PBEsol gives YTeH in P-6m2 an ε(0) of 16. r2SCAN+D3(BJ) predicts that tetragonal BaYSe2F in P4/mmm, #123 ((001) in-plane biaxial strain of -3%) has an ε(0) of 22.